Computed values

Compound	Symmetry	Case	Theory	Thermopower at 600 K for 10¹⁹ cm⁻³ hole doping within the constant scattering time approximation [μV/K]	Conductivity effective mass m*c for 10¹⁹ cm⁻³ p-type doping at 600 K [m_e]	Nv*K* for 10¹⁹ holes/cm³ at T = 600 K	Peak thermoelectric power factor (PF) for holes at 600 K with a constant relaxation time of 10 fs [μW/(cm K²)]	(S²σ)_max for hole doping along the highest-PF axis (CRTA, τ = 10 fs, T = 600 K) [μW/(cm K²)]	Thermoelectric power factor (PF) anisotropy ratio, best/worst axis, with hole doping optimised for the best axis (T = 600 K)
ordered ZnTe0.2Se0.8	No. 119	temperature: 600, bands: hse06, doping: 19	Boltzmann transport at a constant relaxation time (r²SCAN's bands fitted to HSE06's, with spin-orbit coupling)	378	0.79	1.3	34.4	50.2	18.7